| formula | system | theory | remark | initial-state ΔBE(Zn 1s) vs. the Zn mean in the defect-free film [eV] | Zn 1s binding energy shift in the initial-state approximation, relative to the same atom without the defect [eV] |
|---|---|---|---|---|---|
| non-crystalline InGaZnO4 | Zn atom (bonded to 5 O; 3.72 Å from the defect) at an O vacancy holding one H (charge -1; as H on metal; the missing O was bonded to 2 In and 1 Zn; nearest metals In at 2.0 Å, In at 2.1 Å, Zn at 2.4 Å, Ga at 2.8 Å and Ga at 2.9 Å) | r²SCAN | not checked against measurements; a learned potential made the glass; metals trap two of the electrons, and in HSE06 such forms are almost never as stable as charge +1; without the cell's charged background, about 0.2 eV higher per unit of positive charge; with the core hole its sign may differ | 0.32 | 0.28 |
| non-crystalline In-Zn oxide of metal composition In:Zn = 1:3 | Zn atom (neighbours O at 1.89, 1.99 and 2.00 Å; H at 1.71 Å; nearest metal Zn at 2.72 Å; 1.71 Å from the defect) at an O vacancy holding one H (charge -1; as H on metal; the missing O was bonded to 1 In and 3 Zn; nearest metals Zn at 2.0 Å, Zn at 2.1 Å, Zn at 2.4 Å, In at 2.5 Å and Zn at 3.1 Å) | r²SCAN | not checked against measurements; a learned potential made the glass; it may ionize in a larger cell; metals trap two of the electrons, and in HSE06 such forms are almost never as stable as charge +1; includes a lasting rearrangement of the glass; without the cell's charged background, about 0.2 eV higher per unit of positive charge; with the core hole its sign may differ | 0.48 | 0.64 |